HSE12s gives the (010) surface of BaSn2Te3 [P-1] (7.0 Å film) an electron affinity χ of 4.6 eV. TM predicts that rhombohedral Al2 As5 B1 In2(11-20) surface [R3m] (6.0-Å-thick slab) has an electron affinity χ of 4.5 eV. r2SCAN+D3(BJ) predicts that a 2D sheet of monoclinic Hf2 Se10 Sn3 [C2/m] (1L) has an electron affinity χ of 5.8 eV. HSE12 predicts that monoclinic Co1 I2 O6(100) surface [P21] (10.8-Å-thick slab) has an electron affinity χ of 3.0 eV. vdW-DF3-opt1 gives the (100) face of tetragonal LiZnPO4 (lithium zinc orthophosphate) [I-4] (9.5-Å-thick slab) an electron affinity χ of 4.0 eV. HSEsol+SOC predicts that monoclinic K4 O4 Th1(010) surface [C2/m] (5.6-Å-thick slab) has an electron affinity χ of 1.4 eV. DFT (PBEsol) predicts that orthorhombic As1 Ba2 Bi1 Cd1(110) surface [Cmc21] (13.7-Å-thick slab) has an electron affinity χ of 2.2 eV. rVV10 gives a 2D sheet of orthorhombic Cl2 Cr1 O2 Tl1 [Pmm2] (1L) (remark: doubtful) an electron affinity χ of 6.1 eV. r2SCAN meta-GGA gives rhombohedral Ca1 Cl1 N1 Sr1(11-20) surface [R3m] (3.7-Å-thick slab) an electron affinity χ of 1.3 eV. r2SCAN meta-GGA predicts that cubic Pd1 S1 Sn1(001) surface [P213] (9.2-Å-thick slab) has an electron affinity χ of 4.7 eV. r2SCAN meta-GGA predicts that rhombohedral Cd4 Na1 P3(11-20) surface [R-3m] (6.5-Å-thick slab) has an electron affinity χ of 4.5 eV. HSE06 hybrid DFT predicts that a thin film exposing the (010) face of Al2 Ga3 N1 P4 (thickness ≈ 8 Å, indices referred to the ordered cell) has an electron affinity χ of 3.8 eV. r2SCAN+D3(BJ) predicts that a 2D sheet of monoclinic MgMoO4 (magnesium molybdate) [C2/c] (2 monolayers) has an electron affinity χ of 4.9 eV. r2SCAN+D3(BJ) gives a 2D sheet of monoclinic Mo3 S6 Se4 W2 [Cm] (1L) an electron affinity χ of 4.1 eV. vdW-DF2 predicts that a thin film exposing the (010) face of Ca2 O6 Pb1 Sn1 (thickness: approx. 12 Å, indexing: ordered cell, substitution: S for outermost O) has an electron affinity χ of 5.9 eV. r2SCAN meta-GGA predicts that the (10-10) surface of Al3As2Sb [P63mc] (10.7 Å film) has an electron affinity χ of 3.8 eV. r2SCAN+D3(BJ)-ATM+SOC gives a 2D sheet of monoclinic Pt1 S2 Se2 Sn1 [Cm] (1L) (remark: doubtful) an electron affinity χ of 4.6 eV. DFT-LDA predicts that the (110) face of cubic SnTe2 (tin ditelluride) [Pa-3] (10.6-Å-thick slab) has an electron affinity χ of 4.0 eV. HSEsol predicts that trigonal Cs2 F6 Pb1(11-20) surface [P-3m1] (9.6-Å-thick slab) has an electron affinity χ of 4.0 eV. DFT (PBEsol) predicts that monoclinic Ca2 Cu1 F8(100) surface [C2/m] (8.9-Å-thick slab) has an electron affinity χ of 6.8 eV. HSE12 gives a sheet of Si2Te2I [P-1] (1 layer) an electron affinity χ of 3.1 eV. DFT (PBEsol) gives the point defect Br_At (2-fold site) in a sheet of At3 La1 (1 of 24 replaced) an electron affinity χ of 3.7 eV. r2SCAN meta-GGA gives rhombohedral Br1 Cs1 O3(11-20) surface [R3m] (6.4-Å-thick slab) an electron affinity χ of 1.8 eV. HSEsol gives a thin film exposing the (11-20) face of Fr1 Lu1 Se2 (thickness: approx. 8 Å, indexing: ordered cell, substitution: Cs for outermost Fr) an electron affinity χ of 1.9 eV. DFT (PBEsol) gives monoclinic Al1 B1 In2 Sb4(010) surface [Cm] (4.3-Å-thick slab) an electron affinity χ of 4.0 eV. HSE06 hybrid DFT predicts that the (010) surface of LuYO4 [Cm] (7.3 Å film) has an electron affinity χ of 1.2 eV. DFT (PBEsol) predicts that trigonal S1 Se2 Sr3(11-20) surface [P-3m1] (4.3-Å-thick slab) has an electron affinity χ of 2.1 eV. r2SCAN meta-GGA gives the neutral point defect V_F (site 5 of 6) in a sheet of Ca1 F12 Sb2 (30-atom host supercell) (remark: doubtful) an electron affinity χ of 6.8 eV. mTASK gives hexagonal H3 Ho1 O3(0001) surface [P63/m] (3.5-Å-thick slab) an electron affinity χ of 1.2 eV. r2SCAN meta-GGA predicts that rhombohedral As1 I1 Sr2(11-20) surface [R-3m] (13.7-Å-thick slab) has an electron affinity χ of 2.1 eV. TASK gives β-strontium carbodiimide(10-10) surface (6.8-Å-thick slab) an electron affinity χ of 1.2 eV. r2SCAN meta-GGA predicts that the (11-20) surface of Na4AgCl5 [R-3m] (4.0 Å film) has an electron affinity χ of 2.2 eV.